First-principles data

Hg8Se3STe4 (C2, monoclinic); ωB97X (remark: doubtful: it includes the strain energy of another functional's geometry); energy of mixing from Hg2SeTe and Hg2STe in the I-42d structure: 1.100 meV/atom
Hg8SeS3Te4 (C2, monoclinic); DFT (LDA); energy of mixing from Hg2SeTe and Hg2STe in the I-42d structure: 0.915 meV/atom
Hg4SeSTe2 (C2); DFT-PBEsol; energy of mixing from Hg2SeTe and Hg2STe in the I-42d structure: 0.701 meV/atom